First-principles data

compound & system & theory & remark & excess stress per surface in the direction of the 5.01 Å cell edge (positive values tensile) [N/m] & surface excess stress per side of the slab, at right angles to the 5.01 Å cell axis (negative if compressive) [N/m] & excess shear stress abs(σ$_{12}$) per slab surface (axis 1 along the 5.01 Å lattice vector) [N/m] \\
\hline
a free-standing (101) film of 16 cation layers cut from polar orthorhombic (Pca21) HfO2 & polar axis c, bare, faces named by its polarization as cut & r2SCAN+rVV10 & not checked against measurements; the film left that phase as it relaxed, and what it became depends on the search; the phase may yet survive in DFT; a lower form may have been missed & -3.56 & 3.10 & 0.15 \\